Calculated properties

We ran HSEsol on CsRb7Na16Sb8Se32 [I-42m] and found that its formation energy is -0.88 eV per atom.

We ran r2SCAN meta-GGA on YCoIn5 [P4/mmm] and found that its formation energy is -0.31 eV per atom.